Computed values

r2SCAN+rVV10 gives C₄H₁₂N₄O₆ (C2/c) an E_form of -0.4 eV/atom.